formula; space group; functional; result
Ni2SSe; P-4m2, No. 115; DFT (r2SCAN); calculated band-gap energy 0.00 eV
ZnFeIr2; Fm-3m, No. 225; PET-OMat-S (machine-learned potential); lowest zone-centre optic mode frequency (negative when imaginary) 142.3 cm-1